DFT results

Calculations on the etch step (*O)2SiF2 + CHF3(g) → (*O)SiF3 + *OCHF2 (CHF3 breaking the Si-O back bond; once the site has reacted with 1 HF) on SiO₂ (amorphous, F coverage 4.1 nm⁻²) (site: Si, initial bonds: F 1.56 Å, F 1.57 Å, O 1.60 Å, O 1.60 Å, bond broken: 1.60 Å, cell area: 1.45 nm²) with r2SCAN+rVV10 (remark: one patch of a glass that a learned potential made; one site of one small amorphous model; the surface is metastable, as it has a lower form; so low a frequency is only rough) yield a lower bound for the imaginary wavenumber at the transition state of 158 cm^-1.

With r2SCAN+rVV10, we obtain for the etch step (*Si)SiCl3 → *SiCl + SiCl2(g) (SiCl2 leaving; once the site has reacted with 2 HCl) on Si₀.₅Ge₀.₅(100)-(2×1):Cl (one Cl per dimer atom) (at the Si that loses its 2.04 Å and 2.38 Å bonds, starting from Cl at 2.04, 2.04, 2.04 Å and Si at 2.38 Å, 1.22 nm² surface cell) (remark: includes the strain of a crowded layer; one random arrangement of the alloy; so low a frequency is only rough) a lower bound for the imaginary wavenumber at the transition state of 81 cm^-1.

With r2SCAN+rVV10, we obtain for the reaction N-H* + P(NMe2)3 → N-P(NMe2)2* + HNMe2 (first ligand exchange) on (0001) face of β-Si₃N₄ bearing 6.0 NH₂ and 6.0 NH per 100 Å² (simulation cell of area 1.50 nm²) (remark: so low a frequency is only rough) an imaginary wavenumber of the transition state (lower limit) of 111 cm^-1.

Calculations on the etch step Br2(g) → Br (held as an anion, near the surface but with no covalent bond to it) + Br (on a further Si and its neighbour Si), with the surface's Si-Si parted (the first reaction of Br2 near the Si-Si dimer bond of (*Si)2(*SiH)SiBr) on H-terminated Si(100)-(2×1) (one H per dimer atom) (in-plane cell area of 1.18 nm²) with r2SCAN+rVV10 (remark: so low a frequency is only rough) yield a lower bound for the imaginary wavenumber at the transition state of 48 cm^-1.

Calculations on the etch step *NH + HCl(g) → Cl (on 1 Al) + *NH-H (HCl splitting its H-Cl bond) on AlN(101̄0) surface with one terminal Al-F bond per top-layer Al and one terminal N-H bond per top-layer N (in-plane cell area of 0.93 nm²) with r2SCAN+rVV10 (remark: so low a frequency is only rough) yield a lower bound for the imaginary wavenumber at the transition state of 171 cm^-1.

Calculations on the reaction SiH3CH3(g) → SiH2CH3* + H* (dissociative adsorption; SiH2CH3 goes to the C atom and H to the Si atom) at two bonded surface atoms (bare Si and bare C) on 4H-SiC(112̄0) (rest of the surface covered with H) (simulation cell of area 1.07 nm²) with r2SCAN+rVV10 (remark: so low a frequency is only rough) yield an imaginary wavenumber of the transition state (lower limit) of 131 cm^-1.

With r2SCAN+rVV10, we obtain for the etch step *Ta + *OH + HF(g) + NH3(g) → *Ta-F + H2O(g) + NH3(g) (HF turning OH into H2O, with NH3 as the proton's relay) on amorphous Ta₂O₅ surface with a coverage of 4.7 OH/nm² (at a site with one Ta that starts bonded to O at 1.88, O at 1.89, O at 1.90, O at 1.91 and O at 2.05 Å, 1.27 nm² cell) (remark: one patch of a glass that a learned potential made; the saddle covers only a later part of the step; the surface is metastable, as it has a lower form) a lower bound for the imaginary wavenumber at the transition state of 266 cm^-1.